[r²SCAN+rVV10] acetylacetone (enol) adsorbed on Si(100)-(2×1), with one H on each dimer atom, coverage 0.85 per nm², intact (remark: at best metastable, as a reacted form is lower in r2SCAN+rVV10): shortest nonbonded distance from adsorbate O to surface Si = 3.26 Å, largest change in O-H bond length on adsorption = -0.018 Å